Calculated properties

Compound & Space group & System & Functional & Remark & Result \\
\hline
amorphous 1:1:4 indium-gallium-zinc oxide & - & O atom (neighbours Zn at 1.91 Å (which has 3 O), Zn at 1.96 Å (4 O), Zn at 1.98 Å (4 O), Zn at 2.02 Å (4 O); 2.9 Å from the defect) at an O vacancy (charge +2; the missing O was bonded to 1 In, 1 Ga and 1 Zn; nearest metals In at 2.2 Å, Zn at 2.3 Å, Ga at 2.8 Å, Zn at 3.1 Å and Zn at 3.4 Å), broadening = 1 eV, energy calibrated to expt. ZnO peak & r²SCAN with half a core hole & such values missed their lab check; a learned potential made the glass & O K-edge XANES onset energy at σ = 0.25 Mb 531.99 eV; centroid energy of the O K-edge absorption spectrum between 528 and 548 eV 538.73 eV; photon energy hν of the single maximum in the O K-edge photoabsorption cross-section 537.2 eV \\
Ti$_2$CN & I4$_1$/amd, #141 & interstitial copper ($\mathrm{Cu_{i}}$) diffusion, ordered phase of the alloy & optB86b-vdW on r²SCAN geometries & not checked against measurements & energy barrier for migration parallel to [100] 1.42 eV; E$_m$ (3D) 1.54 eV; transition-state solution energy of Cu, highest saddle, vs. elemental bulk Cu 8.06 eV \\
baddeleyite-type HfO$_2$ & - & ($\mathrm{Va_{O}}$ + $\mathrm{Va_{O}}$) complex, charge -3, spin 1/2, on the O site with 4 Hf at a mean 2.20 Å and the O site with 4 Hf at a mean 2.20 Å, about Ci symmetry, nucleus: Hf with 6 O at 2.06 to 2.28 Å, 3.36 Å from the atom with the most spin, mean of 2 alike & DD-PBE0 on HSE06 geometries & - & Voronoi spin population of the atom 0.069 electrons \\
gas-phase dissociative ionization e⁻ + In(SiMe3)Cl2 → In(SiMe3)Cl + Cl⁺ + 2 e⁻ & - & - & r²SCAN-D4//ωB97X-D3(BJ) & not checked against measurements & reaction threshold energy from thermochemistry at 0 K 16.94 eV \\
clean NiAl(110) surface & - & C atom (bonded to 3 H and Si; one of 3 alike) of intact adsorbed SiMe3(OMe), coverage = 1.08/nm2 & PBEsol ΔSCF on r²SCAN+rVV10 geometries & not checked against measurements; the hole is probably overscreened in this small cell & core-level C 1s binding-energy shift (relative to C bonded to 3 H and Si in gaseous SiMe3(OMe), after adding the adsorbate-free surface's work function) -0.35 eV \\
gas-phase reaction MoF6 + H2O → MoF5(OH) + HF & - & - & CCSD(T)//PBE0-D3(BJ) & not checked against measurements & reaction enthalpy change, ΔH$_{rxn}$ (298 K) 5.4 kJ/mol \\
e + AlFCl$_2$ → Cl + AlFCl+ + 2e (dissociative ionization, gas phase) & - & - & ωB97M-V//ωB97X-D3(BJ) & not checked against measurements & reaction threshold energy from thermochemistry at 0 K 13.14 eV \\
CH$_3$NHC* dissociation to CH$_3$NC* + H* on Ni-terminated δ-Ni$_2$Si(100) (cell axes ordered b < a < c) & - & - & optB88-vdW//rev-vdW-DF2 & the same calculation in rev-vdW-DF2 missed its lab check & activation energy (E$_a$) relative to the adsorbed reactant state 1.05 eV \\
reaction IrO(Cp)* → Ir(Cp)* + O* on Ir(111) & - & - & harmonic transition-state theory on r²SCAN+rVV10//rev-vdW-DF2 & the same calculation in rev-vdW-DF2 missed its lab check on barriers; the barrier may be far too high, as the path may not begin at the reactant's lowest pose & lg(k$_{fwd}$/s⁻¹) at 200 °C 7.3; lg(k$_{fwd}$/s⁻¹) at 300 °C 8.5; lg(k$_{fwd}$/s⁻¹) at 400 °C 9.4; base-10 logarithm of the per-site reverse rate constant in s⁻¹ at 300 °C and unit coverages 5.3 \\
two-atom system of uncharged N and Na in free space & - & energetically most favorable electronic state identified & scalar-relativistic r²SCAN & - & energy gap between the two lowest electronic configurations found at 0.6 Å 0.60 eV; energy gap between the two lowest electronic configurations found at 0.7 Å 0.61 eV; energy gap between the two lowest electronic configurations found at 1.3 Å 0.66 eV; energy gap between the two lowest electronic configurations found at 1.4 Å 0.36 eV; energy gap between the two lowest electronic configurations found at 1.6 Å 0.69 eV; energy gap between the two lowest electronic configurations found at 1.8 Å 0.13 eV \\
α-Al$_2$O$_3$ & - & ($\mathrm{Y_{Al}}$ + $\mathrm{H_{i}}$) complex, defect charge +1, C1 point symmetry & r²SCAN & - & bond length r(H–O) in the defect centre 0.990 angstrom; H···O distance from the defect H atom to the nearest acceptor it points toward 1.731 angstrom; net spin magnetic moment 0 μB \\
fragmentation of adsorbed Mo(PF$_3$)$_4$ into Mo(PF$_3$)$_3$ and PF$_3$ adspecies on Si-terminated t-MoSi$_2$(112) & - & - & harmonic transition-state theory on optB88-vdW//rev-vdW-DF2 & the same calculation in rev-vdW-DF2 missed its lab check on barriers & base-10 logarithm of the per-site reverse rate constant in s⁻¹ at 300 °C and unit coverages 6.6 \\
antipolar ZrO$_2$ (orthorhombic, Pbca, No. 61) with cation-site occupancies of 6.25% La and 6.25% Gd and a compensating O-site vacancy fraction of 3.12% & - & zero stress, one Zr$_{28}$La$_2$Gd$_2$O$_{62}$ special quasirandom structure (SQS) & HSE06 on r²SCAN+rVV10 geometries & not checked against measurements; the polar phase is strongly distorted; 4f levels left out & energy of the highest filled state with respect to the polar Pca2_1 phase's, with the anions as the alignment reference -0.10 eV; conduction band minimum relative to that of the polar Pca21 phase (aligned at the anions) 0.08 eV \\
Cl-passivated Si(001)-(2×1) with −3.0% biaxial in-plane strain & - & reaction GeH4(g) + Cl* → H* + GeH3Cl(g) (exchange with a surface group; the two bonds swap partners) at a surface Si atom, periodic surface cell, 2.22 nm² & rev-vdW-DF2//r²SCAN+rVV10 & not checked against measurements & ΔE‡ (from the adsorbed state) 1.64 eV; E$_{TS}$ − E(separated reactants) 1.50 eV; E$_b$,rev referenced to the adsorbed products 1.04 eV \\
gas-phase ion-pair formation e⁻ + Fe(allyl)2 → Fe(allyl)⁺ + allyl⁻ + e⁻ & - & - & r²SCAN-D4//ωB97X-D3(BJ) & not checked against measurements; a ground state's spin is unsure & reaction threshold energy from thermochemistry at 0 K 9.63 eV \\
amorphous indium-gallium oxide (1:2 In:Ga) & - & O atom (bonded to 1 In and 2 Ga; 3.17 Å from the defect) at an O vacancy holding two H (charge +2; as one H on metal and a hydroxyl; the missing O was bonded to 1 In and 2 Ga; nearest metals Ga at 1.8 Å, In at 2.1 Å, Ga at 2.2 Å, In at 3.3 Å and Ga at 3.6 Å) & r²SCAN & not checked against measurements; a learned potential made the glass; the structure isn't a minimum in HSE06; without the cell's charged background, about 0.2 eV higher per unit of positive charge; with the core hole its sign may differ & initial-state O 1s binding energy relative to the average for oxygen in the defect-free film -0.40 eV; initial-state ΔBE(O 1s) vs. the same atom without the defect 0.12 eV \\
surface step Ti(CH$_3$)F$_3$* + H* → TiF$_3$* + CH$_4$* on γ-TiAl(110) terminated by Al & - & - & harmonic transition-state theory on optB88-vdW//rev-vdW-DF2 & the same calculation in rev-vdW-DF2 missed its lab check on barriers; a much lower path may exist & log10(k$_f$/s⁻¹) at 200 °C, per site at unit coverages -0.9; log10(k$_f$/s⁻¹) at 300 °C, per site at unit coverages 1.7; log10(k$_f$/s⁻¹) at 400 °C, per site at unit coverages 3.5; base-10 logarithm of the per-site reverse rate constant in s⁻¹ at 300 °C and unit coverages 3.8 \\
crystalline germanium (Fd-3m) with 2.0×10²⁰ cm⁻³ of antimony impurities occupying 0.463% of the lattice sites & - & periodic charge-neutral doping, pristine r2SCAN lattice constants, SOC not included, using the L-valley conduction band edge & TASK on r²SCAN geometries & not checked against measurements & Γ-valley energy relative to the conduction band minimum in the undoped host -0.077 eV; doping-induced shift of the Γ valley relative to the conduction band edge 0.009 eV; Δ-valley energy at 0.81 Γ–X relative to the CBM (undoped) 0.439 eV; doping-induced change in the Δ-valley energy (k = 0.81 ΓX) relative to the conduction band edge -0.009 eV \\
reaction Co(iPr-amd)2* → Co(CH3CH(CH2)NC(CH3)NCH(CH3)CH3)(iPr-amd)* + H* on Al/Co-terminated CoAl(110) & - & iPr-amd: N,N'-diisopropylacetamidinate & harmonic transition-state theory on RPBE//rev-vdW-DF2 & may be bound too weakly, as this method favours another spin & base-10 logarithm of the per-site reverse rate constant in s⁻¹ at 300 °C and unit coverages -5.3; common logarithm of the reaction probability per molecule striking the surface from the gas at 300 °C -29.6 \\
cleavage of the SiHF-Si backbond by F⁻ in water on an edge of the H-capped Si10 cage model of Si(100) & - & 3 extra explicit H2O, [etchant] = 1 M, associative pathway & ωB97M-V/C-PCM//B3LYP-D4 & this method missed its lab check; no saddle was found, so a constrained structure stands in for it; in ωB97M-V/SMD it lies below a neighboring minimum, so is no barrier from that side & ΔG‡(TS1) vs. separated reactants (Si–F formation, 25 °C) 41.0 kJ/mol \\
unimolecular dissociation pathway Ir(O$_2$CH)$_2$⁻ → O$_2$CH⁻ + Ir(O$_2$CH) in vacuum & - & - & ωB97M-V//ωB97X-D3(BJ) & not checked against measurements; a ground state's spin is unsure & dissociation energy (T = 0 K) 3.01 eV \\
amorphous gallium-zinc oxide (1:5 Ga:Zn) & - & Zn atom (bonded to 4 O; 2.56 Å from the defect) at interstitial H (charge +1; as a hydroxyl; nearest metals Zn at 2.4 Å, Zn at 2.4 Å, Zn at 2.6 Å, Zn at 2.8 Å and Zn at 2.8 Å) & HSE06 on r²SCAN geometries & such values missed their lab check; a learned potential made the glass; includes a lasting rearrangement of the glass & ⁶⁷Zn NQCC (C_Q) -23.2 MHz \\
gas-phase dissociative ionization e⁻ + GaMe2(NSi2H6) → GaMe(NSi2H6)⁺ + CH3 + 2 e⁻ & - & - & ωB97M-V//ωB97X-D3(BJ) & not checked against measurements & reaction threshold energy from thermochemistry at 0 K 9.49 eV \\
RuAl(110) with 4.0 F per nm² on its terrace & - & etch step *AlF + *F → AlF2(g) (the Al is an adatom, and takes F from the terrace), 1.00 nm² cell & RPBE//r²SCAN+rVV10 & not checked against measurements; a higher saddle may lie on the way; its electronic state is in doubt; r2SCAN+rVV10's magnetism here may be an artefact & E$_a$ 0.11 eV; reverse barrier height referenced to the adsorbed products 0.58 eV \\